DFT results

shorted metal-ferroelectric-metal structure of Pca2_1 Hf$_{0.5}$Zr$_{0.5}$O$_{2}$(001) with Ti-terminated TiN(111) as top and bottom electrodes, 8 cation planes thick, ordered alloy, rock-salt TiN strained to fit the film, abrupt single-domain model, polarization counted from cubic fluorite, with W in place of all the outermost cations and 1 O added for each outermost cation at its top interface, at the bottom electrode
functional: spin-polarized r2SCAN+rVV10 on geometries relaxed without spin
remark: the same calculation in r2SCAN+rVV10 missed its lab check; sensitive to spin; includes any change in the interface's bonding
ferroelectric modulation of the electron barrier height (polarisation away from minus towards the electrode): 0.74 eV